Crystal; Space group; Functional; Remark; Mixing energy relative to MnIr₂Ga₄ and FeIr₂Ga₄ in the R3̄m structure [meV/atom]
MnFeIr4Ga8; C2/m; HISS; doubtful: it includes the strain energy of another functional's geometry; -1.641